First-principles data

rev-vdW-DF2 with spin-orbit coupling run on MoSe2 monolayer supported on a polar α-In2Se3-like Ga2Se3 monolayer, 2×2 overlayer on a (√3×√3)R30° polar substrate strained to fit, octahedral side up, substrate P↓ (away from MoSe2) (remark: not checked against measurements) finished: valence band edge of MoSe2 relative to the vacuum below the polar layer = -4.415 eV, conduction band offset (MoSe2's edge minus the polar layer's) = 1.053 eV, conduction band edge of MoSe2 relative to the vacuum below the polar layer = -2.990 eV